Simulation summary

At the PBEsol ΔSCF on r2SCAN+rVV10 geometries level, a C atom (in C4H12NSi; bonded to 2 H, N and C; one of 2 alike) of the adsorbed product of the step O-H* + SiH2(NEt2)2 → O-SiH2(NEt2)* + HNEt2 on amorphous SiO2 with 4.1 OH groups/nm² (adsorbed at a surface density of 0.69 × 10¹⁴ per cm²) (remark: not checked against measurements; one small patch, and a learned potential made the glass; the surface is metastable, as it has a lower form; the product may have lower forms) shows a core-level C 1s binding-energy shift (relative to C bonded to 2 H, N and C in gaseous SiH2(NEt2)2) of -0.10 eV.
At the LAK on r2SCAN geometries level, an O atom (bonded to 2 In and 2 Zn; 3.19 Å from the defect) at an O vacancy (charge +2; the missing O was bonded to 2 Ga and 1 Zn; nearest metals Ga at 2.3 Å, Zn at 2.6 Å, Ga at 3.0 Å, Ga at 3.4 Å and Zn at 3.4 Å) in InGaZnO4 (amorphous) (remark: such values missed their lab check; a learned potential made the glass) shows a quadrupole coupling C_Q of ¹⁷O of 1.67 MHz.
According to r2SCAN, an In atom (neighbours O at 2.15, 2.17, 2.17, 2.21, 2.24 and 2.31 Å; nearest metal Zn at 3.14 Å; 4.86 Å from the defect) at an O vacancy (charge +1; the missing O was bonded to 2 In and 1 Ga; nearest metals Ga at 1.7 Å, In at 2.2 Å, In at 2.4 Å, Ga at 3.2 Å and Zn at 3.4 Å) in amorphous indium gallium zinc oxide with an atomic ratio of In:Ga:Zn = 3:1:2 (remark: a learned potential made the glass; it may ionize in a larger cell; this form is never the stable one in HSE06) has a net s spin on the atom (in its PAW sphere) of 0.002 electrons, a net p spin on the atom (in its PAW sphere) of 0.001 electrons and a net d spin on the atom (in its PAW sphere) of 0.001 electrons.
At the r2SCAN level, the Cu atom adsorbed on Al-terminated CuAl(110) (C2/m phase) (ideally cut slab, termination of lowest surface energy, bulk cell with β = 125°) (remark: this method missed its lab check on pure metals' adatoms; its lowest form is Cu on Al's site plus Al adatom; this ideal face wouldn't be stable in equilibrium) shows a migration barrier (along [1-10]) of 0.77 eV, an activation energy of diffusion, formation plus migration (along [1-10], stoichiometric crystal at 300 °C) of 1.01 eV and a saddle-point energy relative to the unreconstructed defect (along [1-10]) of 0.62 eV.
At the r2SCAN level, the V_O+H complex in a-InZnO with In:Zn = 1:3 (remark: a learned potential made the glass; not checked against measurements; the RPA puts such levels lower in energy; some of its traps are shallow in r2SCAN, and may ionise in a larger cell) shows a standard deviation over sites of the transition level (+1/-1) of 0.25 eV and a standard deviation over sites of the transition level (+1/-1, after any downhill hop at each charge) of 0.26 eV.
According to PBE0-D3(BJ), the gas-phase reaction Si(NHEt)(OMe)3 → SiH(OMe)3 + HN=CHMe (remark: not checked against measurements) has an activation enthalpy at 298 K (one step) of 307.0 kJ/mol and an activation entropy at 298 K and 1 bar (one step) of -17 J/(mol K).
At the r2SCAN+rVV10 level, antipolar orthorhombic (Pbca) ZrO2 doped with 9.38 cat.% Pb, charge-compensated by oxygen vacancies on 4.69% of the O sites (σ = 0, single SQS configuration, Zr29Pb3O61) (remark: not checked against measurements) shows a shortest edge of the pseudocubic cell of 5.013 Å, a middle edge of the pseudocubic cell of 5.154 Å and a longest edge of the pseudocubic cell of 5.300 Å.
According to rev-vdW-DF2//r2SCAN+rVV10, the reaction Ru(dmbd)(CO)3 → Ru(dmbd)(CO)2* + CO* (Ru(dmbd)(CO)3 = tricarbonyl(2,3-dimethylbutadiene)ruthenium) at a full inhibitor layer of aniline (bound by aniline → C6H6N* + ½ H2; 4.5 per nm²) on bare TiN(100) (1.78 nm² cell) (remark: not checked against measurements; from a constrained structure, not a true saddle; its electronic state is in doubt; the inhibitors move aside, over an unknown barrier) has a transition-state energy (relative to the separated reactants) of 3.91 eV, an activation barrier (from the adsorbed state) of 4.28 eV and a shift of the transition-state energy by the inhibitor (inhibited less uninhibited surface, each at its best site) of 4.47 eV.
According to r2SCAN, RuAl (CsCl prototype) with Ru replaced by Ni at the Σ5 [001](310) STGB (3.55 at/nm² of solute) (remark: the solute's site lies off the boundary plane) has a shortest Ni-Al distance of 2.51 Å, a shortest Ni-Ru distance of 2.93 Å, a shortest Ni-Ni distance of 2.98 Å, a Bader charge of the Ni solute of -1.12 e and an expansion normal to the boundary, relative to the clean one of 0.00 Å.
At the r2SCAN level, gadolinium and tantalum co-doped tetragonal-phase HfO2 (P42/nmc), at 6.25% and 6.25% of cation sites, respectively (σ = 0, single SQS configuration, Hf28Gd2Ta2O64) (remark: the same calculation in r2SCAN+rVV10 missed its lab check; the tetragonal cell is distorted, and is tetragonal only on average) shows an energy relative to the polar Pca21 phase of 51.6 meV per formula unit.
At the r2SCAN on r2SCAN+rVV10 geometries level, a C atom (bonded to 2 C and N) of intact adsorbed aniline on amino-functionalized (001) facet of monoclinic-phase HfO2, carrying 3.8 NH2 bridges and 3.8 OH bridges per nm² (adsorbed at a surface density of 0.95 × 10¹⁴ per cm²) (remark: the surface is metastable, as it has a lower form) shows a Bader charge of C (ground state) of 0.32 e, a Bader charge of C (with the core hole, counting its charge) of -0.87 e and an adsorbate's gain of Bader electrons with the core hole (which overstates the charge transfer) of 0.11.
According to HISS, O-vacancy defect near the interface of an amorphous HfO2 film on amorphous In2O3 (2.0 Å into the amorphous HfO2 from interface 1, total charge +1, reaction: H in the O vacancy → the vacancy + H on a nearby anion) (remark: one path at one site in one model; the products have a lower arrangement; not checked against measurements) has a reverse barrier of 1.14 eV and a reaction energy (final less initial state) of 0.60 eV.
At the scalar-relativistic MP2 level, the isolated neutral Ne–Ag diatomic system (lowest-lying state found, measured from the free-atom dissociation limit) (remark: not checked against measurements) shows an interaction energy (0.5 Å apart) of 933.3 eV, an interaction energy (0.6 Å apart) of 521.2 eV, an interaction energy (0.7 Å apart) of 308.8 eV, an interaction energy (0.8 Å apart) of 191.4 eV, an interaction energy (0.9 Å apart) of 122.1 eV and an interaction energy (1 Å apart) of 79.12 eV.
According to HSE06, P_Se in free-standing monolayer InSe (remark: such sites, shapes and spins missed their lab check) has a net spin moment (charge -1) of 0.0 μB, a distance from the P atom to its nearest neighbour, In (charge -1) of 2.52 Å and a Bader charge of the P atom (charge -1) of -0.81 e.
According to rev-vdW-DF2, Ni(cyclo[CCHCHCHCH])(CH2CHCH2) adsorbed on Si-terminated NiSi2(111) has a shortest bond from adsorbate Ni to surface Si of 2.25 Å, a shortest bond from adsorbate Ni to surface Ni of 2.57 Å, a shortest bond from adsorbate C to surface Si of 1.87 Å, a longest Ni-C bond length within the adsorbate of 2.20 Å and a longest C-C bond length within the adsorbate of 1.53 Å.
At the ωB97M-V/SMD//B3LYP-D4 with no outer waters level, [B(HO2)2(OH)2]⁻(aq) (tetrahedral, singlet, ligand bound by 2 O, protonated at O ×2; ligand, in any protonation state: peroxide) shows a HOMO energy of -9.621 eV, a LUMO energy (may be a diffuse state) of 0.865 eV, a continuum solvation energy of -297.5 kJ/mol and a dipole moment (about the center of mass) of 4.20 D.
According to a collision-limit estimate on CCSD(T)//PBE0-D3(BJ), the gas-phase reaction InMeCl2 → InCl2 + Me (remark: not checked against measurements) has a log10 of an upper bound on the high-pressure rate constant in s⁻¹ (200 °C) of -10.9, a log10 of an upper bound on the high-pressure rate constant in s⁻¹ (300 °C) of -5.8 and a log10 of an upper bound on the high-pressure rate constant in s⁻¹ (400 °C) of -2.2.
At the scalar-relativistic r2SCAN level, an isolated pair of neutral Rh and Pd atoms (lowest electronic state found, spin-unrestricted) shows a net number of unpaired spins (0.35 Å apart) of 5, a net number of unpaired spins (0.4 Å apart) of 3, a net number of unpaired spins (0.45 Å apart) of 5, a net number of unpaired spins (0.9 Å apart) of 3, a net number of unpaired spins (1 Å apart) of 3 and a net number of unpaired spins (1.1 Å apart) of 3.
According to r2SCAN, a cadmium-on-aluminum substitution in aluminum nitride (AlN) (spin magnetic moments of 1 and 0 μB in charge states 0 and -1, respectively) (remark: from an extrapolated curve; such barriers missed their lab check, and real ones can be far lower) has a classical capture barrier from the configuration-coordinate curves (hole capture at charge -1) of 0.04 eV.
At the r2SCAN with semicore states level, an In atom (bonded to 6 O at 2.07 to 2.34 Å) (the lower in coupling of 2 such) in amorphous In2O3 (defect-free, quenched sample 1) (remark: such values missed their lab check, which had only other elements; a learned potential made the glass) shows a quadrupole coupling C_Q of ¹¹⁵In of -136 MHz.
At the r2SCAN-D4//ωB97X-D3(BJ) level, the gas-phase dissociative ionization e⁻ + BH(OH2) → B(OH2)⁺ + H + 2 e⁻ (remark: not checked against measurements; a structure keeps a stray imaginary mode; the neutral has a lower form) shows a thermochemical threshold energy at 0 K of 9.95 eV.
At the ωB97M-V//ωB97X-D3(BJ) level, gaseous Ti(NEt2) (name: (diethylamido)titanium) (remark: a ground state's spin is unsure; not a one-electron transition, so may not be a spectrum's first strong band) shows a change in the cation's energy on relaxing from the neutral's geometry (the cation is rearranged) of -0.19 eV.
According to r2SCAN, hcp-Ru STGB (20-21)[1-210] with C solute (one impurity atom per 0.72 nm²) (remark: not checked against measurements; the host has moments that may be an artifact) has a free-surface segregation energy from an interstitial site in bulk Ru (negative if bound) (solute left where the cleavage finds it) of -1.29 eV.
At the r2SCAN + Landauer transport level, S on the Ni site at the Σ3 (112)[1-10] symmetric tilt grain boundary of CsCl-type NiAl (2.49 at/nm² of solute) (remark: this method missed its lab check on pure metals' clean boundaries; may not be converged) shows a specific resistance added to the clean boundary's of 0.517 fΩ m², a specific resistance of 0.808 fΩ m², a mean electron reflection probability of 45.8 % and a Landauer conductance per area of 0.5671 ×10¹⁵ S/m².